Computed values

Cu(cyclo[CH2CH2CHCHCH2CHCHCH])(hfac) adsorbed on Al/Cu-terminated θ-CuAl2(101) (hfac: hexafluoroacetylacetonate) was studied in rev-vdW-DF2 (remark: a bond is so stretched that an adsorbate may be little more than its pieces), where its d(Cu–C) in the adsorbate equals 2.28 angstrom, its longest O–C bond in the adsorbed species equals 1.44 angstrom and its longest C–F bond in the adsorbed species equals 1.37 angstrom. Within DD-PBE0 on HSE06 geometries, a Na atom occupying a Mg lattice site adjacent to a Li atom occupying a Mg lattice site in B1 MgO (charge 0, spin 1, about C2v symmetry, nucleus: O with 5 Mg at 2.07 to 2.13 Å and 1 Li at 2.11 Å, 3.02 Å from the atom with the most spin, mean of 2 alike) (remark: HSE06, which gave the structure, may spread the hole too far) is found to have a ¹⁷O isotropic hyperfine coupling constant of -5.06 MHz, a ¹⁷O anisotropic hfi parameter (A∥ − a)/2 of -4.61 MHz, a ¹⁷O NQCC of -1.16 MHz and a Voronoi spin population of the atom of 0.063 electrons. An ordered monolayer of the phosphonic acid C6H2F5O3P (R-PO(OH)2 → RPO3H* + ½ H2, R = pentafluorophenyl) on bare Ag(111) (2.78 molecules per nm², 1 per cell) was studied in rev-vdW-DF2 (remark: this kind of calculation missed its lab check; such changes were mostly too negative), where its overlayer-induced change in work function ΔW equals 0.72 eV. Interstitial W in rhombohedral Sb2Te3 in R-3m was studied in DD-RSH-CAM (remark: an unsure finite-size correction; a lower state may be missing; spin-orbit coupling matters here, and is left out; less sure for a partly filled d or f shell; a charge may not be stable; this method missed its lab check), where its ε(2+/0) − E_v equals 0.07 eV and its E_c − ε(2+/0) equals 0.21 eV.